DFT-r2SCAN gives vacancy-mediated migration of Rh in MoN (No. 62) (Mo-site substitution plus Mo vacancy, b < c < a cell convention) a net Bader charge of the Rh atom in the transition state of 0.59 e, a magnetic moment of Rh at the transition state of 0 μ_B, a transition-state relaxation volume of -0.6 Å^3, a closest Rh-N contact in the saddle-point configuration of 2.10 Å and a closest Rh-Mo contact in the saddle-point configuration of 2.63 Å.